Task: estimate the r2SCAN meta-GGA result for Al<sub>2</sub>Ag<sub>3</sub>Zr<sub>2</sub> (Cmmm).
Answer: 400–700 nm absorption cross section per volume of a sphere in water in the small-particle limit 17 μm²/μm³ and 700–1350 nm absorption cross section per volume of a sphere in water in the small-particle limit 4.7 μm²/μm³

Q: What does r2SCAN meta-GGA give for Pt<sub>7</sub>Sc<sub>3</sub>Si<sub>4</sub> (C2/m)?
A: The 400–700 nm absorption cross section per volume of a sphere in water in the small-particle limit is 13 μm²/μm³ and the 700–1350 nm absorption cross section per volume of a sphere in water in the small-particle limit is 5.5 μm²/μm³.

Task: estimate the r2SCAN meta-GGA result for Zn<sub>2</sub>Pt<sub>3</sub>Hf<sub>3</sub> (P6<sub>3</sub>/mcm).
Answer: 400–700 nm absorption cross section per volume of a sphere in water in the small-particle limit 16 μm²/μm³ and 700–1350 nm absorption cross section per volume of a sphere in water in the small-particle limit 4.3 μm²/μm³

Q: What does r2SCAN meta-GGA give for PdHf<sub>3</sub>C (Cmcm)?
A: The 400–700 nm absorption cross section per volume of a sphere in water in the small-particle limit is 21 μm²/μm³ and the 700–1350 nm absorption cross section per volume of a sphere in water in the small-particle limit is 4.8 μm²/μm³.

Q: What does r2SCAN meta-GGA give for ZnPd<sub>5</sub>Mg<sub>2</sub> (Pbam)?
A: The 400–700 nm absorption cross section per volume of a sphere in water in the small-particle limit is 19 μm²/μm³ and the 700–1350 nm absorption cross section per volume of a sphere in water in the small-particle limit is 4.6 μm²/μm³.

Q: What does r2SCAN meta-GGA give for NiCoZr<sub>6</sub> (Amm2)?
A: The 400–700 nm absorption cross section per volume of a sphere in water in the small-particle limit is 13 μm²/μm³ and the 700–1350 nm absorption cross section per volume of a sphere in water in the small-particle limit is 3.9 μm²/μm³.

Q: What does r2SCAN meta-GGA give for Al<sub>12</sub>Zn<sub>3</sub>Pd (P4/mmm)?
A: The 400–700 nm absorption cross section per volume of a sphere in water in the small-particle limit is 4.9 μm²/μm³ and the 700–1350 nm absorption cross section per volume of a sphere in water in the small-particle limit is 1.2 μm²/μm³.

Q: What does r2SCAN meta-GGA give for Pt<sub>2</sub>ErSi (Pnma)?
A: The 400–700 nm absorption cross section per volume of a sphere in water in the small-particle limit is 14 μm²/μm³ and the 700–1350 nm absorption cross section per volume of a sphere in water in the small-particle limit is 5.3 μm²/μm³.

Q: What does r2SCAN meta-GGA give for AgCuHgSnS4 (I-4)?
A: The 400–700 nm absorption cross section per volume of a sphere in water in the small-particle limit is 9.3 μm²/μm³ and the 700–1350 nm absorption cross section per volume of a sphere in water in the small-particle limit is 3.2 μm²/μm³.

Q: What does r2SCAN+rVV10 give for Y5HgSe4 (I4/m)?
A: The 400–700 nm absorption cross section per volume of a sphere in water in the small-particle limit is 28 μm²/μm³ and the 700–1350 nm absorption cross section per volume of a sphere in water in the small-particle limit is 7.6 μm²/μm³.

Q: What does r2SCAN+rVV10 give for HgAg<sub>2</sub>GeSe<sub>4</sub> (I-42m)?
A: The 400–700 nm absorption cross section per volume of a sphere in water in the small-particle limit is 9.3 μm²/μm³ and the 700–1350 nm absorption cross section per volume of a sphere in water in the small-particle limit is 3.1 μm²/μm³.

Task: estimate the r2SCAN meta-GGA result for Fe<sub>5</sub>VZr<sub>4</sub> (P4/mmm).
Answer: 400–700 nm absorption cross section per volume of a sphere in water in the small-particle limit 13 μm²/μm³ and 700–1350 nm absorption cross section per volume of a sphere in water in the small-particle limit 4.7 μm²/μm³